Simulation summary

GaAl₃PAs₃ (Cm), +1.6% uniaxial strain along [010] by PBE0@PBE -> theoretical E_g 2.69 eV